DFT results

Q: What does HSE06 ΔSCF give for an added F atom (bonded to 1 Al at 1.79 Å and 1 Ga at 1.92 Å with an angle of 164°; 0.6 Å into the Al0.25Ga0.75N from the interface at the Ga face (0001) of Al0.25Ga0.75N) at an N vacancy with added F (charge 0; 0.6 Å into the Al0.25Ga0.75N from the interface at the Ga face (0001) of Al0.25Ga0.75N) in a stack of Al2O3 on (0001)-oriented Al0.25Ga0.75N (remark: atoms' shifts narrowly missed their lab check; one small model of the interface; the glass has partly ordered)?
A: The F 1s BE referenced to the Al0.25Ga0.75N VBM (calibrated to a single experimental peak) is 683.90 eV.

Q: What does RPBE ΔSCF on r2SCAN+rVV10 geometries give for an F atom (in F2S; bonded to S; F-S 1.63 Å) of reacted SF4 (split into F2S (on Ni) and 2 × F (on Si)) on bare Pnma-NiSi(010) (shortest cell edge along b) (coverage = 0.89/nm2) (remark: its lab check passed, but had no case like this; the thin slab distorts; the surface is metastable, as it has a lower form; other products may be lower)?
A: The F 1s BE (vs. E_F, one-point calibration to experiment) is 684.82 eV.

Task: estimate the r2SCAN ΔSCF on r2SCAN+rVV10 geometries result for an F atom (bonded to 2 Al of the surface) of reacted CF2 (split into C (on Al and N) and 2 × F (on Al)) on AlN(0001) with 3/4 ML of F (1 ML = one per top-layer Al atom) (coverage = 1.00/nm2) (remark: its lab check passed, but had no case like this; the slab has an unscreened polarization field; the slab's own field lowers the top's lines by roughly 0.55 eV against the substrate's; other products may be lower).
Answer: BE(F 1s) relative to E_vac of the surface prior to adsorption (single-line experimental calibration) 693.98 eV

Q: What does PBEsol ΔSCF on HSE06 geometries give for an added F atom (bonded to 1 Si at 1.60 Å; 0.8 Å into the amorphous SiO2 from the Si/SiO2 interface at the channel's lower face) at a Si dangling bond (backed by two Si and one O) with added F (charge 0; 0.1 Å into the amorphous SiO2 from the Si/SiO2 interface at the channel's lower face) in a stack of Si(001)/SiO2/HfO2 stack (remark: atoms' shifts narrowly missed their lab check; one small model of the interface)?
A: The F 1s BE (vs. Si VBM, calibrated to one measured peak) is 685.77 eV.

Q: What does HSE06 ΔSCF on r2SCAN+rVV10 geometries give for an F atom (bonded to C; one of 2 alike) of intact adsorbed CHF3 on monoclinic HfO2(-111) fluorinated to 18.3 F atoms/nm² (coverage = 0.76/nm2) (remark: its lab check passed, but had no case like this; the surface is metastable, as it has a lower form)?
A: The BE(F 1s) relative to E_vac of the surface prior to adsorption (single-line experimental calibration) is 694.43 eV.

Q: What does PBEsol ΔSCF on r2SCAN+rVV10 geometries give for an F atom (bonded to Ge of the surface; F-surface Ge 1.79 Å) of reacted XeF2 (split into Xe (with no bond to the surface) and 2 × F (on Ge)) on Ge(100)-(2×1), with one H on each dimer atom (coverage 0.78 per nm²) (remark: its lab check passed, but had no case like this; other products may be lower)?
A: The BE(F 1s) relative to E_vac of the surface prior to adsorption (single-line experimental calibration) is 689.15 eV.

Q: What does PBEsol ΔSCF on r2SCAN+rVV10 geometries give for an F atom (in F5Mo; bonded to Mo, and to In of the surface; F-Mo 2.08 Å, F-surface In 2.12 Å) of reacted MoF6 (split into F5MoO (with O from the slab, on In) and F (on In)) on fluorinated bixbyite-type In2O3(111) with 3.4 F atoms/nm² in bridge sites (coverage = 0.56/nm2) (remark: its lab check passed, but had no case like this; other products may be lower)?
A: The BE(F 1s) relative to E_vac of the surface prior to adsorption (single-line experimental calibration) is 690.29 eV.

Q: What does HSE06 ΔSCF give for an added F atom (bonded to 1 Zr at 2.15 Å and 1 Hf at 2.16 Å with an angle of 108°; 0.8 Å into the orthorhombic Hf0.5Zr0.5O2 from the interface) at an O vacancy with added 2 F (charge 0; 0.7 Å into the orthorhombic Hf0.5Zr0.5O2 from the interface) in a stack of orthorhombic Hf0.5Zr0.5O2(100)/amorphous SiO2 stack (remark: atoms' shifts narrowly missed their lab check; one small model of the interface; the alloy is an ordered stand-in)?
A: The core-level F 1s binding energy (from the valence band maximum of orthorhombic Hf0.5Zr0.5O2, calibrated to one measured line) is 682.51 eV.

Task: estimate the PBEsol ΔSCF on r2SCAN+rVV10 geometries result for an F atom (bonded to 4 La of the surface) of reacted MoF6 (split into F5MoO (with O from the slab, on La) and F (on La)) on bare hexagonal La2O3(0001) (coverage 0.83 per nm²) (remark: its lab check passed, but had no case like this; other products may be lower; a little less sure, as it converged slowly).
Answer: BE(F 1s) relative to E_vac of the surface prior to adsorption (single-line experimental calibration) 689.18 eV

Task: estimate the HSE06 ΔSCF on r2SCAN+rVV10 geometries result for an F atom (bonded to C, and to Zr of the surface; F-C 1.49 Å, F-surface Zr 2.51 Å) of intact adsorbed hexafluorobutadiene on bare m-ZrO2(-111) surface (coverage = 0.75/nm2) (remark: its lab check passed, but had no case like this; at best metastable, as a reacted form is lower).
Answer: BE(F 1s) relative to E_vac of the surface prior to adsorption (single-line experimental calibration) 690.66 eV

Task: estimate the PBEsol ΔSCF on r2SCAN+rVV10 geometries result for an F atom (in a molecule with no bond to the surface; bonded to C; one of 6 alike) of intact adsorbed hexafluoroacetylacetone (enol) on amorphous Si3N4 with 4.3 NH2 and 4.3 NH per nm² (coverage 0.86 per nm²) (remark: its lab check passed, but had no case like this; one small patch, and a learned potential made the glass; the surface is metastable, as it has a lower form; at best metastable, as a reacted form is lower; less sure, as electrons probably drifted into a level that the hole pulls down).
Answer: BE(F 1s) relative to E_vac of the surface prior to adsorption (single-line experimental calibration) 692.74 eV